With r2SCAN, we obtain for CrV3P4 [Pm] (-2% biaxial strain in the (001) plane) (remark: doubtful) an E_strained − E_unstrained of 9.604 meV per atom.